rhombohedral GeTe (11$\bar{2}$0)/Ba$_4$Ta$_2$O$_9$ (0001) interface
functional: r2SCAN+rVV10
work of separation: 0.239 J/m²
shortest distance across: 3.43 Å
interface dipole: 0.761 eV

Fd-3m YNi2(110) on Pm-3m SrTl(110)
functional: r2SCAN+rVV10
work of separation: 2.13 J/m²
shortest distance across: 2.51 Å
contact potential: 0.878 eV

TiNiSn (110)/AgAlSe$_2$ (101)
functional: r2SCAN+rVV10 with HSE06 band edges
valence offset (film less substrate): 1.18 eV
conduction offset (film less substrate): -0.533 eV

CdF$_2$ (110)/Cu$_2$HgGeS$_4$ (110) interface
functional: r2SCAN+rVV10
work of separation: 0.851 J/m²
shortest distance across: 2.01 Å
interface dipole: -1.48 eV